{"formula": "bare W(110)", "case": "bis(ethylbenzene)molybdenum adsorbed on a full inhibitor layer of acetic acid (bound by AcOH → C2H3O2* + ½ H2; 7.4 per nm²), 1.48 nm² cell", "xc": "r²SCAN+rVV10", "shortest distance from the molecule's H to an inhibitor's H [Å]": 2.27, "height of the precursor's Mo above the undisturbed layer's top heavy atom [Å]": 4.2, "net Bader charge of the adsorbed molecule [e]": 0.02}